When an H atom (neighbours In at 1.97 Å (which has 3 O), In at 2.07 Å (5 O); nearest O at 2.40 and 2.69 Å) at an O vacancy with one H 2.3 Å away (charge 0; as H on metal; the missing O was bonded to 2 In and 1 Ga; the metals nearest to the vacant site are Ga at 1.7 Å, In at 1.8 Å, In at 2.5 Å, Ga at 2.9 Å and Zn at 3.1 Å) in In-Ga-Zn oxide (amorphous, 2:3:1 metal atomic ratio) is calculated with HSE06 on r2SCAN geometries (remark: not checked against measurements; a learned potential made the glass; this form is never the stable one in HSE06), the ¹H Fermi contact hyperfine coupling is 343 MHz, the ¹H hyperfine interaction along the principal axis of weakest coupling is 338 MHz, the intermediate-magnitude principal value of the ¹H hyperfine tensor is 340 MHz and the ¹H hyperfine coupling tensor principal component (largest in magnitude) is 351 MHz.

We ran LAK on r2SCAN geometries on an H atom (neighbours In at 1.79 Å (which has 5 O), Ga at 2.02 Å (5 O), Zn at 2.04 Å (4 O); nearest O at 2.37 and 2.41 Å) at an O vacancy with one H 3.8 Å away (charge 0; as H on metal; the missing O was bonded to 1 In and 2 Ga; the metals nearest to the vacant site are In at 1.5 Å, Ga at 1.8 Å, Zn at 2.3 Å, Ga at 2.8 Å and Zn at 3.7 Å) in amorphous In-Ga-Zn oxide (In:Ga:Zn = 1:2:1) (remark: not checked against measurements; a learned potential made the glass; this form is never the stable one in HSE06) and found that its ¹H Fermi contact hyperfine coupling is 18.5 MHz, its ¹H hyperfine interaction along the principal axis of weakest coupling is 17.5 MHz, its intermediate-magnitude principal value of the ¹H hyperfine tensor is 17.8 MHz and its ¹H hyperfine coupling tensor principal component (largest in magnitude) is 20.1 MHz.

When an H atom (neighbours Zn at 1.75 Å (which has 2 O), Zn at 1.87 Å (3 O); nearest O at 2.94 and 3.02 Å) at an O vacancy holding one H (charge 0; as H on metal; the missing O was bonded to 1 In and 3 Zn; nearest metals Zn at 1.7 Å, Zn at 2.0 Å, Zn at 2.2 Å, In at 2.7 Å and Zn at 3.2 Å) in amorphous In-Zn mixed oxide with a molar In-to-Zn ratio of 1:5 is calculated with HSE06 on r2SCAN geometries (remark: not checked against measurements; a learned potential made the glass), the ¹H Fermi contact hyperfine coupling is 121 MHz, the ¹H hyperfine interaction along the principal axis of weakest coupling is 117 MHz, the intermediate-magnitude principal value of the ¹H hyperfine tensor is 118 MHz and the ¹H hyperfine coupling tensor principal component (largest in magnitude) is 126 MHz.

We ran r2SCAN meta-GGA on an H atom (neighbours Ga at 1.65 Å (which has 4 O), In at 2.38 Å (3 O); nearest O at 2.71 and 2.73 Å) at an O vacancy holding one H (charge 0; as H on metal; the missing O was bonded to 2 In and 1 Ga; nearest metals Ga at 1.8 Å, In at 2.4 Å, In at 2.5 Å, Ga at 3.1 Å and Zn at 3.2 Å) in amorphous In-Ga-Zn oxide (In:Ga:Zn = 3:1:2) (remark: not checked against measurements; a learned potential made the glass; it may ionize in a larger cell; this form is never the stable one in HSE06) and found that its ¹H Fermi contact hyperfine coupling is 104 MHz, its ¹H hyperfine interaction along the principal axis of weakest coupling is 99.0 MHz, its intermediate-magnitude principal value of the ¹H hyperfine tensor is 101 MHz and its ¹H hyperfine coupling tensor principal component (largest in magnitude) is 113 MHz.

We ran HSE06 on r2SCAN geometries on an H atom (neighbours Ga at 1.86 Å (which has 4 O); nearest O at 2.43 and 2.44 Å; H at 0.922 Å) at an O vacancy holding two H (charge +1; as H2; the missing O was bonded to 2 Ga and 2 Zn; nearest metals Ga at 2.2 Å, Ga at 2.3 Å, Zn at 2.3 Å, Zn at 2.4 Å and Zn at 3.4 Å) in amorphous Ga-Zn mixed oxide with a molar Ga-to-Zn ratio of 2:1 (remark: not checked against measurements; a learned potential made the glass; this form is never the stable one in HSE06) and found that its ¹H Fermi contact hyperfine coupling is 245 MHz, its ¹H hyperfine interaction along the principal axis of weakest coupling is 229 MHz, its intermediate-magnitude principal value of the ¹H hyperfine tensor is 230 MHz and its ¹H hyperfine coupling tensor principal component (largest in magnitude) is 276 MHz.

When an H atom (nearest O at 0.966 and 2.48 Å; its O has Ga at 1.94 Å (which has 6 O), In at 2.28 Å (6 O)) at an O vacancy with one H 3.0 Å away (charge 0; as a hydroxyl; the missing O was bonded to 1 In and 2 Ga; the metals nearest to the vacant site are Ga at 1.4 Å, In at 1.7 Å, Ga at 1.7 Å, Ga at 3.3 Å and Ga at 3.4 Å) in amorphous In-Ga-Zn oxide (In:Ga:Zn = 1:4:1) is calculated with LAK on r2SCAN geometries (remark: not checked against measurements; a learned potential made the glass; it may ionize in a larger cell), the ¹H Fermi contact hyperfine coupling is -0.1 MHz, the ¹H hyperfine interaction along the principal axis of weakest coupling is -0.6 MHz, the intermediate-magnitude principal value of the ¹H hyperfine tensor is -1.6 MHz and the ¹H hyperfine coupling tensor principal component (largest in magnitude) is 1.8 MHz.

We ran LAK on r2SCAN geometries on an H atom (neighbours Zn at 1.69 Å (which has 4 O), In at 1.78 Å (4 O); nearest O at 2.60 and 2.62 Å) at an O vacancy holding one H (charge 0; as H on metal; the missing O was bonded to 2 In, 1 Ga and 1 Zn; nearest metals In at 2.1 Å, Zn at 2.2 Å, In at 2.3 Å, Ga at 3.2 Å and Ga at 3.4 Å) in amorphous InGaZnO4 (cooled at 270 K/ps) (remark: not checked against measurements; a learned potential made the glass; it may ionize in a larger cell; this form is never the stable one in HSE06) and found that its ¹H Fermi contact hyperfine coupling is 56.6 MHz, its ¹H hyperfine interaction along the principal axis of weakest coupling is 54.9 MHz, its intermediate-magnitude principal value of the ¹H hyperfine tensor is 55.0 MHz and its ¹H hyperfine coupling tensor principal component (largest in magnitude) is 60.0 MHz.

When an H atom (neighbours In at 1.84 Å (which has 4 O), In at 1.91 Å (5 O); nearest O at 2.52 and 2.77 Å) at an O vacancy with one H 2.4 Å away (charge 0; as H on metal; the missing O was bonded to 2 In, 1 Ga and 1 Zn; the metals nearest to the vacant site are In at 2.0 Å, In at 2.0 Å, In at 2.6 Å, In at 3.3 Å and Ga at 3.5 Å) in amorphous In-Ga-Zn oxide (In:Ga:Zn = 5:1:3) is calculated with LAK on r2SCAN geometries (remark: not checked against measurements; a learned potential made the glass; the structure isn't a minimum in HSE06; it may ionize in a larger cell; this form is never the stable one in HSE06), the ¹H Fermi contact hyperfine coupling is 29.6 MHz, the ¹H hyperfine interaction along the principal axis of weakest coupling is 28.2 MHz, the intermediate-magnitude principal value of the ¹H hyperfine tensor is 28.5 MHz and the ¹H hyperfine coupling tensor principal component (largest in magnitude) is 32.2 MHz.